Simulation summary

* Li4SeO5 (space group C2/c, #15), substitutional C impurity at the O site (C_O), 8f site at (0.09, 0.18, 0.93): r2SCAN with HSE06 band edges (remark: further charges may be stable) luminescence band width at 300 K for capture of a hole by the defect with charge 0 0.85 eV
* Mg6ZrO8 (space group Fm-3m, #225), substitutional Co impurity at the Zr site (Co_Zr), growth conditions giving the lowest defect formation energy: r2SCAN with HSE06 band edges (remark: The perfect crystal gains by a distortion that a defect or a carrier set off in another calculation, so it is probably unstable at 0 K, and these numbers are for the undistorted form; Its formation energy is below zero at every Fermi level, so either the crystal takes up this defect in bulk, or a competing phase that would limit it isn't listed) defect formation energy E^f for a mid-gap Fermi level -2.22 eV
* Ba4Cr2US9 (10-11) (space group P321, #150), terminated by BaS over Cr, from the bulk band edges: r2SCAN+rVV10 CBM depth below vacuum 3.74 eV
* Mg5Zn (001) (space group P4/mmm, #123), terminated by Mg over Mg, Mg, Mg and Zn: r²SCAN electron work function 3.74 eV